Simulation summary

the Bethe-Salpeter equation (on r2SCAN's bands) predicts that Ba₃InB₃O₉ [R3̄] (gap: HSE06) has a lowest singlet exciton binding energy from the Bethe–Salpeter equation of 0.937 eV, an energy of the first bright exciton relative to the lowest singlet exciton of 199 meV, an energy difference ΔE between the first non-dark singlet state and the lowest singlet state of 199 meV, a total oscillator strength per unit volume of the lowest-energy bright exciton of 0.16 per nm³, a polarization-maximized oscillator strength of the lowest bright excitonic transition of 0.5 per nm³ and an exciton singlet–triplet splitting of 141.4 meV.